formula & case & functional & remark & result \\
\hline
native oxide of molybdenum, modeled as amorphous MoO$_3$ with 4.1 OH per nm² & reaction [C2H5O]* + Hf(NMe2)4 → NMe2* + [C2H5O]Hf(NMe2)3 (Hf(NMe2)4 = tetrakis(dimethylamido)hafnium) at a full inhibitor layer of ethanol (bound by EtOH + OH* → C2H5O* + H2O; 3.4 per nm²), cell footprint 1.46 nm², gas pressure set to 10 Pa & transition-state theory on HSE06-D3(BJ)//r²SCAN+rVV10 & not checked against measurements; one patch of a glass that a learned potential made; with estimated vibrations & Arrhenius desorption energy E$_{des}$ of the gaseous product, T = 250 °C 1.38 eV; log10 of the rate coefficient for desorption of the gaseous product in s⁻¹ at 250 °C 6.2 \\
methyl-functionalized amorphous SiO$_2$ (model of SiOCH) with 2.8 Si-CH$_3$/nm² and 1.4 OH/nm² & reaction O-H* + Ru(EtCp)(dmpd) → O-Ru(EtCp)* + Hdmpd (Ru(EtCp)(dmpd) = (2,4-dimethylpentadienyl)(ethylcyclopentadienyl)ruthenium) at a full inhibitor layer of bis(dimethylamino)dimethylsilane (bound by SiMe2(NMe2)2 + H* → SiC4H12N* + C2H7N; 0.7 per nm²), cell footprint 1.45 nm², gas pressure set to 10 Pa & transition-state theory on HSE06-D3(BJ)//r²SCAN+rVV10 & not checked against measurements; one patch of a glass that a learned potential made; the slab may have a lower form; with estimated vibrations & Arrhenius desorption energy E$_{des}$ of the gaseous product, T = 250 °C 1.38 eV; log10 of the rate coefficient for desorption of the gaseous product in s⁻¹ at 250 °C 6.4 \\
amorphous HfO$_2$ with 6.7×10¹⁴ OH/cm² & reaction C4H10O3P* + H2O → BuPO3H2 + OH* at a full inhibitor layer of butylphosphonic acid (bound by BuPO3H2 + OH* → PC4H10O3* + H2O; 3.3 per nm²), cell footprint 1.19 nm², gas pressure set to 10 Pa & transition-state theory on optB88-vdW//r²SCAN+rVV10 & r2SCAN+rVV10 missed its lab check on layers' densities and losses; one patch of a glass that a learned potential made & Arrhenius desorption energy E$_{des}$ of the gaseous product, T = 250 °C 2.28 eV; log10 of the rate coefficient for desorption of the gaseous product in s⁻¹ at 250 °C -0.7 \\
disordered RuO$_2$ layer on Ru(0001), with 3.8 OH per nm² (a model of ruthenium's native oxide) & reaction OH* + BuSH → SBu* + H2O (BuSH = butanethiol), cell footprint 1.57 nm², gas pressure set to 10 Pa & transition-state theory on r²SCAN+rVV10 & not checked against measurements; one patch of a glass that a learned potential made; other bonds change too & Arrhenius desorption energy E$_{des}$ of the gaseous product, T = 250 °C 0.99 eV; log10 A (s⁻¹) for desorption of the gaseous product at 250 °C 16.8; log10 of the rate coefficient for desorption of the gaseous product in s⁻¹ at 250 °C 7.2 \\
amorphous Al$_2$O$_3$ with 7.2×10¹⁴ OH/cm² & reaction [C5H7O2]* + Mo(PhEt)2 → [C5H7O2]Mo(PhEt)* + PhEt (Mo(PhEt)2 = bis(ethylbenzene)molybdenum) at a full inhibitor layer of acetylacetone (enol) (bound by Hacac + OH* → C5H7O2* + H2O; 3.6 per nm²), less one molecule per cell,, cell footprint 1.11 nm², gas pressure set to 10 Pa & transition-state theory on optB88-vdW//r²SCAN+rVV10 & not checked against measurements; one patch of a glass that a learned potential made; the slab has a lower form; with estimated vibrations & Arrhenius desorption energy E$_{des}$ of the gaseous product, T = 250 °C 0.77 eV; log10 of the rate coefficient for desorption of the gaseous product in s⁻¹ at 250 °C 9.4 \\
non-crystalline Si$_3$N$_4$ with 4.3 surface NH$_2$ and 4.3 surface NH per square nanometer & reaction N-H* + Si2Cl6 → N-Si(SiCl3)Cl2* + HCl, cell footprint 1.16 nm², gas pressure set to 10 Pa & transition-state theory on r²SCAN+rVV10 & not checked against measurements; its edge-sharing tetrahedra may be unusually reactive; one patch of a glass that a learned potential made; the adsorbed by-product has given its proton to another atom; the slab has a lower form & Arrhenius desorption energy E$_{des}$ of the gaseous product, T = 250 °C 0.73 eV; log10 A (s⁻¹) for desorption of the gaseous product at 250 °C 16.5; log10 of the rate coefficient for desorption of the gaseous product in s⁻¹ at 250 °C 9.5 \\
amorphous TiO$_2$ with 4.1×10¹⁴ OH/cm² & reaction Ru(tmm)(CO)3 → Ru(tmm)(CO)2* + CO (Ru(tmm)(CO)3 = tricarbonyl(trimethylenemethane)ruthenium) at a full inhibitor layer of 3-hexyne (bound by hexyne + H* → C6H11*; 2.7 per nm²), cell footprint 1.46 nm², gas pressure set to 10 Pa & transition-state theory on HSE06-D3(BJ)//r²SCAN+rVV10 & not checked against measurements; one patch of a glass that a learned potential made; with estimated vibrations & Arrhenius desorption energy E$_{des}$ of the gaseous product, T = 250 °C 0.24 eV; log10 of the rate coefficient for desorption of the gaseous product in s⁻¹ at 250 °C 12.0 \\
AlN(0001) with 0.75 ML NH$_2$ + 0.25 ML NH$_3$ on the surface Al atoms & reaction Mo(CO)6 → Mo(CO)5* + CO, cell footprint 1.00 nm², gas pressure set to 10 Pa & transition-state theory on rev-vdW-DF2//r²SCAN+rVV10 & not checked against measurements; the polar slab has an unscreened field & Arrhenius desorption energy E$_{des}$ of the gaseous product, T = 250 °C 0.09 eV; log10 of the rate coefficient for desorption of the gaseous product in s⁻¹ at 250 °C 12.9 \\
Cu$_2$O(100) slab with 5.6 bridge-bonded OH per nm² (native Cu oxide model) & reaction O-H* + Ru(acac)2(CO)2 → O-Ru(acac)(CO)2* + Hacac (Ru(acac)2(CO)2 = bis(acetylacetonato)dicarbonylruthenium), cell footprint 1.43 nm², gas pressure set to 10 Pa & transition-state theory on optB88-vdW//r²SCAN+rVV10 & not checked against measurements & Arrhenius desorption energy E$_{des}$ of the gaseous product, T = 250 °C 1.30 eV; log10 of the rate coefficient for desorption of the gaseous product in s⁻¹ at 250 °C 6.1 \\
wurtzite-type CoO(0001) surface with a bridging OH coverage of 5.7 nm⁻² (model of the native oxide of Co) & reaction OH* + BuPO3H2 → O2P(OH)Bu* + H2O (BuPO3H2 = butylphosphonic acid), cell footprint 1.40 nm², gas pressure set to 10 Pa & transition-state theory on optB88-vdW//r²SCAN+rVV10 & not checked against measurements; an upper limit; this method nearly closes the oxide's gap; with estimated vibrations & Arrhenius desorption energy E$_{des}$ of the gaseous product, T = 250 °C 1.14 eV; log10 of the rate coefficient for desorption of the gaseous product in s⁻¹ at 250 °C 5.0 \\
Cu (111), bare & reaction [C6H6N]* + SiH2I2 → I* + [C6H6N]SiH2I at a full inhibitor layer of aniline (bound by aniline → C6H6N* + ½ H2; 5.4 per nm²), less one molecule per cell,, cell footprint 1.48 nm², gas pressure set to 10 Pa & transition-state theory on r²SCAN+rVV10 & not checked against measurements; with estimated vibrations & Arrhenius desorption energy E$_{des}$ of the gaseous product, T = 400 °C 0.48 eV; log10 A (s⁻¹) for desorption of the gaseous product at 400 °C 16.6; log10 of the rate coefficient for desorption of the gaseous product in s⁻¹ at 400 °C 12.9 \\
amorphous WO$_3$ with 4.1 OH/nm² (model of the native oxide on W) & reaction O-H* + MoCl5 → O-MoCl4* + HCl at a full inhibitor layer of (dimethylamino)trimethylsilane (bound by SiMe3(NMe2) + H* → SiC3H9* + C2H7N; 2.7 per nm²), less one molecule per cell,, cell footprint 1.46 nm², gas pressure set to 10 Pa & transition-state theory on optB88-vdW//r²SCAN+rVV10 & not checked against measurements; a product has no bond to the surface, and might desorb; a surface atom is drawn up, over an unknown barrier; may be too low, as electrons probably enter the slab's coarsely sampled conduction band; one patch of a glass that a learned potential made; with estimated vibrations & Arrhenius desorption energy E$_{des}$ of the gaseous product, T = 400 °C 0.31 eV; log10 of the rate coefficient for desorption of the gaseous product in s⁻¹ at 400 °C 12.4 \\